First-principles data

Q: What does scalar-relativistic LDA give for an isolated pair of neutral Sb and Tl atoms (lowest electronic state found, classical scattering by the repulsive part of the potential, by centre-of-mass energy) (remark: not checked against measurements)?
A: The diffusion cross section at 100 eV is 5.81 Å², the diffusion cross section at 300 eV is 3.89 Å², the diffusion cross section at 1000 eV is 2.28 Å² and the diffusion cross section at 3000 eV is 1.28 Å².

Task: estimate the scalar-relativistic LDA result for an isolated system of one neutral chromium atom and one neutral niobium atom (lowest-lying state found, classical elastic scattering, repulsive part of the interaction, vs. relative kinetic energy) (remark: not checked against measurements).
Answer: diffusion cross section at 100 eV 3.47 Å², diffusion cross section at 300 eV 2.31 Å², diffusion cross section at 1000 eV 1.33 Å² and diffusion cross section at 3000 eV 0.681 Å²

Task: estimate the scalar-relativistic MP2 result for an isolated system of one neutral arsenic atom and one neutral krypton atom (lowest-lying state found, classical elastic scattering, repulsive part of the interaction, vs. relative kinetic energy) (remark: not checked against measurements).
Answer: diffusion cross section at 100 eV 4.44 Å², diffusion cross section at 300 eV 2.66 Å² and diffusion cross section at 1000 eV 1.43 Å²

Q: What does scalar-relativistic Hartree-Fock give for an isolated system of one neutral antimony atom and one neutral bismuth atom (lowest-lying state found, classical elastic scattering, repulsive part of the interaction, vs. relative kinetic energy) (remark: not checked against measurements)?
A: The diffusion cross section at 100 eV is 6.20 Å², the diffusion cross section at 300 eV is 4.06 Å², the diffusion cross section at 1000 eV is 2.37 Å² and the diffusion cross section at 3000 eV is 1.32 Å².

Task: estimate the scalar-relativistic r2SCAN result for an isolated system of one neutral cobalt atom and one neutral niobium atom (lowest-lying state found, classical elastic scattering, repulsive part of the interaction, vs. relative kinetic energy) (remark: not checked against measurements).
Answer: diffusion cross section at 100 eV 3.56 Å², diffusion cross section at 300 eV 2.33 Å², diffusion cross section at 1000 eV 1.35 Å² and diffusion cross section at 3000 eV 0.718 Å²

Task: estimate the scalar-relativistic MP2 result for an isolated system of one neutral beryllium atom and one neutral palladium atom (lowest-lying state found, classical elastic scattering, repulsive part of the interaction, vs. relative kinetic energy) (remark: not checked against measurements).
Answer: diffusion cross section at 100 eV 2.19 Å², diffusion cross section at 300 eV 1.22 Å², diffusion cross section at 1000 eV 0.544 Å² and diffusion cross section at 3000 eV 0.230 Å²

Q: What does scalar-relativistic MP2 give for an isolated system of one neutral hydrogen atom and one neutral vanadium atom (lowest-lying state found, classical elastic scattering, repulsive part of the interaction, vs. relative kinetic energy) (remark: not checked against measurements)?
A: The diffusion cross section at 100 eV is 0.784 Å², the diffusion cross section at 300 eV is 0.354 Å², the diffusion cross section at 1000 eV is 0.113 Å² and the diffusion cross section at 3000 eV is 0.0309 Å².

Task: estimate the scalar-relativistic PBE0 result for an isolated system of one neutral beryllium atom and one neutral krypton atom (lowest-lying state found, classical elastic scattering, repulsive part of the interaction, vs. relative kinetic energy) (remark: not checked against measurements).
Answer: diffusion cross section at 100 eV 2.37 Å², diffusion cross section at 300 eV 1.17 Å², diffusion cross section at 1000 eV 0.494 Å² and diffusion cross section at 3000 eV 0.187 Å²

Task: estimate the scalar-relativistic PBE0 result for an isolated pair of neutral Ti and Cd atoms (lowest electronic state found, classical scattering by the repulsive part of the potential, by centre-of-mass energy) (remark: not checked against measurements).
Answer: diffusion cross section at 100 eV 4.29 Å², diffusion cross section at 300 eV 2.58 Å², diffusion cross section at 1000 eV 1.39 Å² and diffusion cross section at 3000 eV 0.718 Å²

Q: What does scalar-relativistic PBE0 give for an isolated system of one neutral technetium atom and one neutral bismuth atom (lowest-lying state found, classical elastic scattering, repulsive part of the interaction, vs. relative kinetic energy) (remark: not checked against measurements)?
A: The diffusion cross section at 100 eV is 5.83 Å², the diffusion cross section at 300 eV is 3.75 Å², the diffusion cross section at 1000 eV is 2.13 Å² and the diffusion cross section at 3000 eV is 1.19 Å².

Task: estimate the scalar-relativistic LDA result for an isolated system of one neutral arsenic atom and one neutral tin atom (lowest-lying state found, classical elastic scattering, repulsive part of the interaction, vs. relative kinetic energy) (remark: not checked against measurements).
Answer: diffusion cross section at 100 eV 4.58 Å², diffusion cross section at 300 eV 2.96 Å², diffusion cross section at 1000 eV 1.67 Å² and diffusion cross section at 3000 eV 0.872 Å²

Q: What does scalar-relativistic PBE0 give for an isolated pair of neutral Zr and Te atoms (lowest electronic state found, classical scattering by the repulsive part of the potential, by centre-of-mass energy) (remark: not checked against measurements)?
A: The diffusion cross section at 100 eV is 5.62 Å², the diffusion cross section at 300 eV is 3.47 Å², the diffusion cross section at 1000 eV is 1.89 Å² and the diffusion cross section at 3000 eV is 1.01 Å².

Q: What does scalar-relativistic CCSD(T) give for an isolated system of one neutral silicon atom and one neutral lutetium atom (lowest-lying state found, classical elastic scattering, repulsive part of the interaction, vs. relative kinetic energy) (remark: not checked against measurements)?
A: The diffusion cross section at 100 eV is 3.94 Å², the diffusion cross section at 300 eV is 2.39 Å² and the diffusion cross section at 1000 eV is 1.22 Å².

Task: estimate the scalar-relativistic PBE0 result for an isolated system of one neutral zirconium atom and one neutral cadmium atom (lowest-lying state found, classical elastic scattering, repulsive part of the interaction, vs. relative kinetic energy) (remark: not checked against measurements).
Answer: diffusion cross section at 100 eV 5.05 Å², diffusion cross section at 300 eV 3.17 Å², diffusion cross section at 1000 eV 1.81 Å² and diffusion cross section at 3000 eV 0.968 Å²

Task: estimate the scalar-relativistic r2SCAN result for an isolated system of one neutral molybdenum atom and one neutral iridium atom (lowest-lying state found, classical elastic scattering, repulsive part of the interaction, vs. relative kinetic energy) (remark: not checked against measurements).
Answer: diffusion cross section at 100 eV 4.82 Å², diffusion cross section at 300 eV 3.29 Å², diffusion cross section at 1000 eV 1.97 Å² and diffusion cross section at 3000 eV 1.11 Å²

Task: estimate the scalar-relativistic r2SCAN result for an isolated system of one neutral bromine atom and one neutral hafnium atom (lowest-lying state found, classical elastic scattering, repulsive part of the interaction, vs. relative kinetic energy) (remark: not checked against measurements).
Answer: diffusion cross section at 100 eV 4.92 Å², diffusion cross section at 300 eV 3.11 Å², diffusion cross section at 1000 eV 1.73 Å² and diffusion cross section at 3000 eV 0.969 Å²

Task: estimate the scalar-relativistic LDA result for an isolated system of one neutral scandium atom and one neutral lead atom (lowest-lying state found, classical elastic scattering, repulsive part of the interaction, vs. relative kinetic energy) (remark: not checked against measurements).
Answer: diffusion cross section at 100 eV 4.93 Å², diffusion cross section at 300 eV 3.01 Å², diffusion cross section at 1000 eV 1.62 Å² and diffusion cross section at 3000 eV 0.853 Å²

Q: What does scalar-relativistic r2SCAN give for an isolated system of one neutral iron atom and one neutral yttrium atom (lowest-lying state found, classical elastic scattering, repulsive part of the interaction, vs. relative kinetic energy) (remark: not checked against measurements)?
A: The diffusion cross section at 100 eV is 3.56 Å², the diffusion cross section at 300 eV is 2.33 Å², the diffusion cross section at 1000 eV is 1.34 Å² and the diffusion cross section at 3000 eV is 0.688 Å².

Q: What does scalar-relativistic MP2 give for an isolated system of one neutral hydrogen atom and one neutral scandium atom (lowest-lying state found, classical elastic scattering, repulsive part of the interaction, vs. relative kinetic energy) (remark: not checked against measurements)?
A: The diffusion cross section at 100 eV is 0.809 Å², the diffusion cross section at 300 eV is 0.354 Å², the diffusion cross section at 1000 eV is 0.106 Å² and the diffusion cross section at 3000 eV is 0.0282 Å².

Task: estimate the scalar-relativistic ωB97M-V result for an isolated system of one neutral scandium atom and one neutral iron atom (lowest-lying state found, classical elastic scattering, repulsive part of the interaction, vs. relative kinetic energy) (remark: not checked against measurements).
Answer: diffusion cross section at 100 eV 2.84 Å², diffusion cross section at 300 eV 1.78 Å², diffusion cross section at 1000 eV 0.985 Å² and diffusion cross section at 3000 eV 0.486 Å²

Task: estimate the scalar-relativistic PBE0 result for an isolated system of one neutral nitrogen atom and one neutral argon atom (lowest-lying state found, classical elastic scattering, repulsive part of the interaction, vs. relative kinetic energy) (remark: not checked against measurements).
Answer: diffusion cross section at 100 eV 2.05 Å², diffusion cross section at 300 eV 1.17 Å², diffusion cross section at 1000 eV 0.483 Å² and diffusion cross section at 3000 eV 0.189 Å²

Q: What does scalar-relativistic PBE0 give for an isolated system of one neutral helium atom and one neutral magnesium atom (lowest-lying state found, classical elastic scattering, repulsive part of the interaction, vs. relative kinetic energy) (remark: not checked against measurements)?
A: The diffusion cross section at 100 eV is 1.08 Å², the diffusion cross section at 300 eV is 0.406 Å², the diffusion cross section at 1000 eV is 0.122 Å² and the diffusion cross section at 3000 eV is 0.0347 Å².